Simulation summary

At the B2GP-PLYP-D3(BJ)//ωB97X-D3(BJ) level, the gas-phase dissociative electron attachment e⁻ + NbF4(NEtMe) → NbF3(NEtMe)⁻ + F (remark: not checked against measurements) shows a thermochemical reaction threshold ΔE(0 K) of 4.51 eV.

According to HSE06+D3(BJ), interstitial H near the interface of amorphous HfO2 on monolayer MoS2 (0.5 Å into the amorphous HfO2 from interface 2, bonded to 1 O at charge +1, bonded to 1 Hf at charge -1) (remark: one site in one model; one charge is only metastable; this method missed its lab check) has an E(+1/-1) − E_v, 1L-MoS2 of 3.13 eV, a (+1/-1) charge transition level relative to the monolayer MoS2 CBM, measured downward of -1.01 eV, a Fermi level above the amorphous HfO2 VBM at which charge states +1 and -1 have equal formation energy of 4.04 eV and a thermodynamic transition level (+1/-1), energy below the conduction band minimum of amorphous HfO2 of 1.51 eV.

According to harmonic transition-state theory on r2SCAN+rVV10//rev-vdW-DF2, the reaction Si3H8* → SiH3SiHSiH3* + H* on Si-terminated tetragonal MoSi2(112) precovered with 3.6 (Cp) per nm² (1.65 nm² cell) (remark: the same calculation in rev-vdW-DF2 missed its lab check on clean surfaces' barriers; the layer rearranges into a higher form than its reference, and a lower one may exist; the barrier may be too high, as the path starts above the reactants' lowest state; the search may have missed a lower arrangement of the layer) has a log10 of the reverse reaction rate per site in s⁻¹ at unit coverages and 300 °C of 4.1.

At the HISS level, Cr on Si's site in 3C-SiC (space group F-43m) (net spin 1 μB at charge +1 and 2 μB at charge 0) (remark: such barriers missed their lab check, and real ones can be far lower) shows a height of the crossing point above the initial-state minimum in the configuration coordinate diagram, hole capture at q = 0 of 0.05 eV and a non-radiative hole-capture barrier by Marcus theory, starting from charge state 0 of 0.05 eV.

At the PBEsol on r2SCAN geometries level, vacancy-assisted Ru migration in titanium trialuminide (space group I4/mmm) (starting from Ru on Al's site and a vacancy of Al, whose lowest pair has Ru moved to Ti's site, rich limits set by the pure elements or spontaneous vacancies, ignoring other compounds) (remark: the same calculation in r2SCAN missed its lab check; an upper bound; diffusion in real samples may be far faster) shows a Q with thermal equilibrium vacancies (Ti-rich limit) of 2.71 eV and a Q with thermal equilibrium vacancies (Al-rich limit) of 3.25 eV.

According to RPBE, a 4-atom Fe cluster on bare CoSi2(111), ending in a Si-Co-Si trilayer (unreacted with the surface) (remark: the same calculation in r2SCAN+rVV10 missed its lab check; its magnetic state differs between methods; the flat form isn't level) has a heaped or upright minus flat-lying energy difference of 2.94 eV.

According to optB86b-vdW, PtSSe(Se-Pt-S)/PtS2 on sliding AbC AcB → AbC BaC, PtSSe on top and its atoms listed from the bottom (sites lettered from the bottom, anions in capitals, strained to a common lattice) (remark: not checked against measurements; sensitive to the choice of valence shells) has an interlayer adhesion energy in AbC AcB stacking of 24.03 meV/Å², a sliding energy barrier per unit cell out of AbC AcB stacking of 31.84 meV per unit cell, a sliding barrier per unit area out of AbC AcB stacking of 2.865 meV/Å², a sliding energy barrier per unit cell out of AbC BaC stacking of 18.11 meV per unit cell and a maximum restoring shear stress for interlayer sliding away from AbC AcB stacking of 659 MPa.

According to r2SCAN ΔSCF on r2SCAN+rVV10 geometries, a surface O atom (bonded to H and Zn, and to Si of the adsorbate; donating an H bond to O; 0.6 Å above the adsorbate-free surface's top heavy atom) beside intact adsorbed SiF4 on (0001) face of wurtzite-structure ZnO after hydroxylation, carrying 5.6 OH bridges per nm² (coverage 0.92 per nm²) (remark: its lab check passed, but had no case like this; the slab has an unscreened polarization field; a bond of the surface opens) has a core-hole screening contribution to the O 1s BE shift relative to the substrate signal of 1.58 eV.